DFT results

- Σ27 (115)[1-10] symmetric tilt grain boundary in diamond-cubic C: r²SCAN (remark: a lower structure may exist) shortest C-C distance 1.50 Å